| compound | space group | case | functional | remark | result |
|---|---|---|---|---|---|
| rhombohedral NaAgClBr | R3m, No. 160 | - | rSCAN | - | average volume per atom 23.4 A^3/atom |
| rhombohedral In2GaAlP4 | R3m, No. 160 | - | r2SCAN meta-GGA | doubtful: it includes the strain energy of another functional's geometry | enthalpy of formation -0.47 eV per atom |
| tetragonal In2AsSb | P-4m2, No. 115 | - | SCAN | - | average volume per atom 31.2 A^3/atom |
| TiSn3S6Se2 | Cm | -1.2% biaxial strain in the (001) plane | PET-MAD-S 1.6+D3(BJ) (machine-learned potential) | - | average volume per atom 22.7 A^3/atom |
| trigonal In4PAs2Sb | P3m1, No. 156 | - | r2SCAN meta-GGA | - | B_0 55 GPa |
| cubic Si7C | P-43m, No. 215 | (111) in-plane biaxial strain of -0.8% | DFT (PBEsol) | - | unit cell dimension a 5.142 angstrom; density 2.549 g/cm^3; mean nearest-neighbour distance 2.111 angstrom; min. Si–1NN distance 1.989 angstrom; longest center-to-vertex distance in the Si coordination polyhedron 2.323 angstrom; lattice strain Δd/d_0 of the (111) planes 0.387 % |
| BaGa2H2 | P-3m1 | +3% uniaxial strain along [0001] | r²SCAN+rVV10 | - | electronic DOS in a window of about ±0.2 eV centered on the Fermi energy 0.053 states/eV per atom; E(ε) − E(0) 2.533 meV atom⁻¹; σ_uniaxial (tensile > 0) 1.754 GPa |
| cubic Y2CaSe4 | Fd-3m, No. 227 | - | DFT (PBE) | doubtful: it includes the strain energy of another functional's geometry | enthalpy of formation -1.90 eV per atom |